Computed values

| Formula | Space group | Theory | B<sub>R</sub> (300 K, r2SCAN) [GPa] |
|---|---|---|---|
| Co<sub>6</sub>Sn<sub>2</sub>B | Fm-3m | r²SCAN, Reuss's bound at 300 K | 154.4 |